Simulation summary

PBE predicts that SbB5N6 [P3m1] has a crystal density of 4.856 g cm⁻³, an average distance from each atom to its closest neighbor of 1.624 Å, a unit-cell parameter a of 2.677 Å, a c-axis lattice parameter of 14.32 Å and an average distance from the Sb site to its 4 nearest neighbors of 2.210 Å.
PBEsol gives CsAlO2 [Fd-3m] (+2% biaxial strain in the (001) plane) a crystal density of 4.694 g cm⁻³, an average distance from each atom to its closest neighbor of 2.153 Å, a minimum first-shell coordination distance d_min of Al of 1.767 Å, a maximum first-shell Al–neighbour separation r_max of 1.767 Å and an ε_⊥ (normal to the (001) plane) of -2.520 %.
PBE+D3(BJ) predicts that Mo2SSe3 [P-6m2] has a crystal density of 6.679 g cm⁻³, an average distance from each atom to its closest neighbor of 2.486 Å, a unit-cell parameter a of 3.244 Å, a c-axis lattice parameter of 25.15 Å and an average distance from the Mo site to its 6 nearest neighbors of 2.495 Å.
PBE gives NiSnNb2O8 [C2/m] a crystal density of 4.843 g cm⁻³, an average distance from each atom to its closest neighbor of 1.881 Å, a unit-cell parameter a of 8.902 Å, a b lattice parameter of 5.922 Å, a c-axis lattice parameter of 6.393 Å and a lattice angle β of the conventional cell of 91.56 deg.
PBE gives cadmium chromium sulfide thiospinel ((001) biaxial strain, ε = -1%) a crystal density of 4.211 g cm⁻³, an average distance from each atom to its closest neighbor of 2.428 Å, a minimum first-shell coordination distance d_min of Cr of 2.414 Å, a maximum first-shell Cr–neighbour separation r_max of 2.427 Å and an ε_⊥ (normal to the (001) plane) of 1.205 %. In the lab, unstrained CdCr2S4 (spinel, Fd-3m) shows a density of 4.26 g/cm³ (X-ray).
PBE gives Sr3ZnNb2O9 (strontium zinc niobate) [P-3m1] a crystal density of 5.487 g cm⁻³, an average distance from each atom to its closest neighbor of 2.148 Å, a unit-cell parameter a of 5.719 Å, a c-axis lattice parameter of 7.031 Å and an average distance from the Zn site to its 6 nearest neighbors of 2.084 Å. Experiment gives it a density of 5.667 g/cm³ (1:2 ordered hexagonal perovskite, theoretical density from lattice parameters) and a = 5.66, c = 6.95 Å (hexagonally ordered perovskite, ceramic).
PBEsol gives TiNbO4 [Cmmm] a crystal density of 5.145 g cm⁻³, an average distance from each atom to its closest neighbor of 1.982 Å, a unit-cell parameter a of 6.621 Å, a b lattice parameter of 6.756 Å, a c-axis lattice parameter of 2.955 Å and an average distance from the Nb site to its 6 nearest neighbors of 2.021 Å.
PBE gives Co2AlCu [P-6m2] a crystal density of 7.280 g cm⁻³, an average distance from each atom to its closest neighbor of 2.489 Å, a unit-cell parameter a of 2.619 Å, a c-axis lattice parameter of 8.004 Å and an average distance from the Al site to its 12 nearest neighbors of 2.544 Å.